Computed values

Pb2B5O9I (space group Pnn2)
functional: HSE06
calculated band gap: 4.15 eV

NiAs2O6 (space group P-31m)
functional: r²SCAN
magnetic moment: 0.00 μB/atom

mercury indium selenide (space group I4̄, No. 82)
functional: r2SCAN+rVV10
magnetic moment: 0.00 μB/atom

AlHfO₂N (space group Pnma, No. 62)
functional: HSE06
calculated least direct gap: 5.43 eV
density: 8.57 g/cm³
energy above competing phases: 163 meV/atom

CsLiPt (space group P6₃/mmc, No. 194)
functional: GGA-PBE
formation energy: -0.10 eV/atom

CsCuThSe₃ (space group Cmcm, No. 63)
functional: r2SCAN+rVV10
volume: 30.1 Å³/atom

La₂Ni₂O₅ (space group C2/c, No. 15)
functional: r²SCAN
largest atomic moment: 1.52 μB
magnetisation: 0.00 T
lead of parallel spins over the best other order: -39 meV per magnetic atom

disodium sulfide (space group Amm2, No. 38)
functional: r²SCAN
density: 2.05 g/cm³
energy above competing phases: 40 meV/atom
cohesive energy: 2.94 eV/atom
observed: Na2S (Fm-3m): cohesive energy = 208 kcal/mol (298 K); Na2S (cubic, Fm-3m): density = 1.856 g/cm³ (287 K)

Ho3Ag2F11 (space group Pm)
functional: r²SCAN
density: 6.77 g/cm³

Mn₃Rh₄Sb₃ (space group Imm2, No. 44)
functional: r2SCAN+rVV10
largest atomic moment: 4.01 μB
magnetisation: 0.85 T
size of the spin polarisation at Fermi level: 39 %
lead of parallel spins over the best other order: 54.8 meV per magnetic atom

silver bismuth sulphide (space group P3̄1m, No. 162)
functional: HSE06
calculated least direct gap: 0.95 eV

RbPbSbF₆ (space group Imm2, No. 44)
functional: r2SCAN+rVV10
volume: 17.1 Å³/atom

Li2TiSiO5 (space group P-1)
functional: r²SCAN
shear modulus: 84 GPa
Young's modulus: 203 GPa

ordered Ga₀.₅Al₀.₅S (space group P2₁2₁2₁, No. 19)
functional: r²SCAN
density: 2.93 g/cm³
cohesive energy: 3.88 eV/atom

CsAtF₆ (space group R3̄, No. 148)
functional: r2SCAN+rVV10
formation energy: -2.28 eV/atom

YRhTe (space group Pnma, No. 62), no spin
functional: GGA-PBE
volume: 21.6 Å³/atom

He₂MoS₂ (space group P3m1, No. 156)
functional: GW (G0W0 from r2SCAN)
calculated band gap: 2.42 eV

Cs₂HfBi₂ (space group Ibam, No. 72)
functional: HSE06
calculated band gap: 0.64 eV

Mn3Ni4Be2Tl (space group I4/mmm)
functional: r2SCAN+rVV10
magnetic moment: 0.00 μB/atom

Cr₃MoSe₆ (space group R3̄, No. 148)
functional: r²SCAN
calculated least direct gap: 0.12 eV

CsNi₃Se₄ (space group P6/mmm, No. 191)
functional: r²SCAN
magnetic moment: 0.00 μB/atom

Sr₂MgO₂Cl₂ (space group P2₁/m, No. 11)
functional: r2SCAN+rVV10
formation energy: -2.86 eV/atom

Sr₂Sb₂O₂Se₃ (space group C2/m, No. 12)
functional: GGA-PBE
formation energy: -1.51 eV/atom

BaRuF₆ (space group R3̄, No. 148)
functional: r2SCAN+rVV10
density: 5.31 g/cm³
energy above competing phases: -150 meV/atom
cohesive energy: 4.73 eV/atom